a free-standing (100) film of 6 cation layers cut from monoclinic (P21/c) Hf0.5Zr0.5O2, Hf and Zr in alternate planes, with 1 × (3 O replaced by 2 N) on each face per 27 Å² cell by HSE06 on r2SCAN+rVV10 geometries (remark: not checked against measurements; the k-mesh can miss a band edge) => mean IE of the two faces 6.12 eV, average electron affinity (EA) of the top and bottom surfaces 2.36 eV, calculated band-gap energy (counting any surface states) 3.76 eV
freestanding HfO₂ membrane with (111) faces and 4 cation layers, derived from the monoclinic P21/c polymorph, clean surface by one-shot HSE06 on r2SCAN+rVV10 orbitals and geometries (remark: this method missed its lab check; the k-mesh can miss a band edge) => ionisation potential from the bulk valence band maximum averaged over the two faces 8.11 eV
a free-standing (100) film of 6 cation layers cut from antipolar orthorhombic (Pbca) ZrO2, indexed on a 10.1 × 5.3 × 5.1 Å cell, at +1.5% biaxial strain, bare by HSE06 on r2SCAN+rVV10 geometries (remark: this method missed its lab check; the k-mesh can miss a band edge) => ionisation potential from the bulk valence band maximum averaged over the two faces 8.63 eV